Simulation summary

bare m-HfO<sub>2</sub>(001) surface, surface O atom (bonded to 4 Hf; 2.8 Å below the adsorbate-free surface's top heavy atom) beside intact adsorbed CHF3, adsorption density 0.95 nm⁻²
functional: r2SCAN ΔSCF on r2SCAN+rVV10 geometries
remark: its lab check passed, but had no case like this; the surface is metastable, as it has a lower form; a bond of the surface opens
O 1s binding energy (referenced to the vacuum level of the adsorbate-free surface, calibrated to one measured line): 536.06 eV
binding energy offset of the oxygen 1s photoemission peak from the substrate's own peak: 0.02 eV
initial-state component of the O 1s binding energy shift with respect to the substrate line: -0.02 eV
final-state (screening) contribution to the O 1s binding energy shift from the substrate line: 0.04 eV

clean anatase TiO<sub>2</sub>(101), surface O atom (bonded to 2 Ti, and to Cl of the adsorbate; 0.1 Å above the adsorbate-free surface's top heavy atom) beside reacted ClF3 (split into ClF2 (on O) and F (on Ti)), adsorption density 0.86 nm⁻²
functional: PBEsol ΔSCF on r2SCAN+rVV10 geometries
remark: its lab check passed, but had no case like this; other products may be lower
O 1s binding energy (referenced to the vacuum level of the adsorbate-free surface, calibrated to one measured line): 536.56 eV
binding energy offset of the oxygen 1s photoemission peak from the substrate's own peak: 0.89 eV

α-cristobalite SiO2(101) with 4.9 single silanols per nm², O atom (in C9H22O4V; bonded to H and V; accepting 2 H bonds from O, donating an H bond to O) of the adsorbed product of the step O-H* + VO(OiPr)3 → O-V(OH)(OiPr)3*, coverage 0.61 per nm²
functional: r2SCAN ΔSCF on r2SCAN+rVV10 geometries
remark: its lab check passed, but had no case like this; the product may have lower forms
O 1s binding energy (referenced to the vacuum level of the adsorbate-free surface, calibrated to one measured line): 537.10 eV
binding energy offset of the oxygen 1s photoemission peak from the substrate's own peak: -0.87 eV
initial-state component of the O 1s binding energy shift with respect to the substrate line: 0.08 eV
final-state (screening) contribution to the O 1s binding energy shift from the substrate line: -0.95 eV

hydroxylated (0001) surface of hexagonal La<sub>2</sub>O<sub>3</sub> with 10.0 OH groups per nm², O atom (in CHO2; bonded to C, and to La of the surface; accepting 3 H bonds from O) of reacted HCOOH (split into CHO2 (on La) and H (on O)), adsorption density 0.83 nm⁻²
functional: HSE06 ΔSCF on r2SCAN+rVV10 geometries
remark: its lab check passed, but had no case like this; one of several forms of this termination; the surface is metastable, as it has a lower form; other products may be lower; a little less sure, as it converged slowly
O 1s binding energy (referenced to the vacuum level of the adsorbate-free surface, calibrated to one measured line): 535.08 eV

hydroxylated wurtzite ZnO(0001), with 5.6 bridging OH per nm², surface O atom (bonded to Zn, and to Si of the adsorbate; accepting an H bond from O; 0.6 Å above the adsorbate-free surface's top heavy atom) beside reacted trisilylamine (split into H8NSi3 (on O and Zn) and H (on Zn)), coverage 0.92 per nm²
functional: HSE06 ΔSCF on r2SCAN+rVV10 geometries
remark: its lab check passed, but had no case like this; the slab has an unscreened polarization field; the slab's own field lowers the top's lines by roughly 0.2 eV against the substrate's; other products may be lower
O 1s binding energy (referenced to the vacuum level of the adsorbate-free surface, calibrated to one measured line): 533.72 eV
binding energy offset of the oxygen 1s photoemission peak from the substrate's own peak: 0.60 eV

hydroxylated α-Al<sub>2</sub>O<sub>3</sub> (0001) facet with bridge-bonded OH at a surface concentration of 15.3/nm², surface O atom (bonded to 2 Al, and to Zn of the adsorbate; level with the adsorbate-free surface's top heavy atom; one of 2 alike) beside the adsorbed product of the step O-H* + O-ZnEt* → (O)2Zn* + C2H6 (earlier: ZnEt2 binds at O-H and loses Et as C2H6), adsorption density 0.73 nm⁻²
functional: PBEsol ΔSCF on r2SCAN+rVV10 geometries
remark: its lab check passed, but had no case like this; the product may have lower forms
O 1s binding energy (referenced to the vacuum level of the adsorbate-free surface, calibrated to one measured line): 533.92 eV
binding energy offset of the oxygen 1s photoemission peak from the substrate's own peak: -0.42 eV

hydroxylated β-Ga<sub>2</sub>O<sub>3</sub>(010) surface with 5.8 terminal and 5.8 bridging OH groups per nm², surface O atom (bonded to H and Ga, and to Sn of the adsorbate; donating an H bond to O; 0.4 Å below the adsorbate-free surface's top heavy atom; one of 2 alike) beside the adsorbed product of the step O-H* + O-Sn(NMe2)3* → (O)2Sn(NMe2)2* + HNMe2 (earlier: Sn(NMe2)4 binds at O-H and loses NMe2 as HNMe2), adsorption density 0.73 nm⁻²
functional: HSE06 ΔSCF on r2SCAN+rVV10 geometries
remark: its lab check passed, but had no case like this; the product may have lower forms
O 1s binding energy (referenced to the vacuum level of the adsorbate-free surface, calibrated to one measured line): 536.84 eV
binding energy offset of the oxygen 1s photoemission peak from the substrate's own peak: 1.08 eV

hydroxylated (111)-oriented slab of bixbyite Y<sub>2</sub>O<sub>3</sub> with 3.1 bridged OH groups per nm², surface O atom (bonded to H and 3 Y; 0.6 Å below the adsorbate-free surface's top heavy atom) beside reacted acetic acid (split into C2H3O2 (on Y) and H (on O)), adsorption density 0.52 nm⁻²
functional: r2SCAN ΔSCF on r2SCAN+rVV10 geometries
remark: its lab check passed, but had no case like this; other products may be lower
O 1s binding energy (referenced to the vacuum level of the adsorbate-free surface, calibrated to one measured line): 535.76 eV
binding energy offset of the oxygen 1s photoemission peak from the substrate's own peak: 2.86 eV
initial-state component of the O 1s binding energy shift with respect to the substrate line: 1.54 eV
final-state (screening) contribution to the O 1s binding energy shift from the substrate line: 1.32 eV